| formula | symmetry | theory | result |
|---|---|---|---|
| V-phase Nb$_{4}$Ni$_{4}$Si$_{7}$ | - | r2SCAN | G-modulus 119 GPa; elastic modulus (E) 301 GPa |
| CsMgI$_{3}$ | P6$_{3}$/mmc, #194 | r2SCAN+rVV10 | total magnetic moment per atom 0.00 μB per atom |
| Zr$_{3}$Ni$_{4}$As$_{4}$ | Pm, #6 | r2SCAN | G-modulus 67 GPa; elastic modulus (E) 175 GPa |
| nordenskiöldine (CaSn(BO$_{3}$)$_{2}$) | - | Boltzmann equation in the hybrid HSE06 | wave-like tunneling fraction of κ$_{L}$ at 300 K from the Boltzmann transport equation with HSE06 2.25 %; κ$_{L}$,max/κ$_{L}$,min at 300 K (HSE06, BTE) 1.75; smallest eigenvalue of the HSE06 κ$_{l}$ tensor at 300 K 7.21 W/(m·K); HSE06 mean relative line width of the phonon modes at 300 K from the Peierls-Boltzmann equation 1.24 %; mean phonon thermal conductivity at 300 K from Boltzmann transport with the HSE06 hybrid functional 10.82 W/(m·K) |